Calculated properties

crystal; case; method; remark; initial-state O 1s binding-energy shift (relative to its element's mean in the defect-free film) [eV]; initial-state O 1s binding-energy shift (relative to the same atom without the defect) [eV]
amorphous InGaZnO4; "O atom (bonded to 1 In and 2 Ga; to 1 In, 1 Ga and 1 Zn without the defect; 2.71 Å from the defect) at interstitial H (charge -1; as H on metal; nearest metals Zn at 1.7 Å, In at 1.9 Å, Zn at 2.6 Å, Zn at 3.4 Å and Ga at 3.4 Å)"; r²SCAN; "not checked against measurements; a learned potential made the glass; usually not the lowest form at this charge; without the cell's charged background, about 0.2 eV higher per unit of positive charge; with the core hole its sign may differ"; -0.25; 0.11